Simulation summary

An H atom (neighbours Zn at 1.65 Å (which has 3 O), In at 2.04 Å (5 O); nearest O at 2.54 and 2.66 Å) at interstitial H (charge -1; as H on metal; nearest metals Zn at 1.7 Å, In at 2.0 Å, Zn at 2.4 Å, Zn at 3.1 Å and Ga at 3.3 Å) in amorphous multicomponent oxide with In, Ga and Zn cations in a mole ratio of 1:1:4 was studied in HSE06 on r2SCAN geometries (remark: such values missed their lab check, which had only other elements; a learned potential made the glass; usually not the lowest form at this charge), where its ²H NMR quadrupolar coupling parameter C_Q equals 0.055 MHz and its ηQ equals 0.41.
Within r²SCAN, an H atom (of a hydroxyl; nearest O at 0.970 and 2.48 Å; its O has Zn at 1.95 Å (which has 4 O), Zn at 1.95 Å (4 O), Zn at 2.35 Å (4 O)) at interstitial H (charge +1; as a hydroxyl; nearest metals Zn at 2.3 Å, Zn at 2.4 Å, Zn at 2.5 Å, Zn at 2.8 Å and Zn at 3.2 Å) in amorphous Ga-Zn oxide (Ga:Zn = 1:1) (remark: such values missed their lab check, which had only other elements; a learned potential made the glass) is found to have a ²H NMR quadrupolar coupling parameter C_Q of 0.287 MHz and a ηQ of 0.04.
Within r²SCAN, an H atom (neighbours Ga at 1.66 Å (which has 5 O), In at 2.29 Å (6 O); nearest O at 2.43 and 2.48 Å) at interstitial H (charge -1; as H on metal; nearest metals Ga at 1.7 Å, In at 2.3 Å, Ga at 2.5 Å, In at 2.8 Å and In at 3.1 Å) in amorphous In-Ga mixed oxide with a molar In-to-Ga ratio of 1:5 (remark: such values missed their lab check, which had only other elements; a learned potential made the glass; usually not the lowest form at this charge) is found to have a ²H NMR quadrupolar coupling parameter C_Q of 0.051 MHz and a ηQ of 0.39.
An H atom (neighbours Zn at 1.74 Å (which has 4 O), In at 1.85 Å (4 O); nearest O at 2.42 and 2.50 Å) at an O vacancy holding one H (charge -1; as H on metal; the missing O was bonded to 2 Ga and 1 Zn; nearest metals Zn at 1.4 Å, Ga at 1.4 Å, Ga at 2.0 Å, Zn at 3.4 Å and Zn at 3.7 Å) in amorphous InGaZnO4 (cooled at 3 K/ps) was studied in LAK on r2SCAN geometries (remark: such values missed their lab check, which had only other elements; a learned potential made the glass; it may ionize in a larger cell; metals trap two of the electrons, and in HSE06 such forms are almost never as stable as charge +1; the sign means little, as η is near 1), where its ²H NMR quadrupolar coupling parameter C_Q equals 0.040 MHz and its ηQ equals 0.91.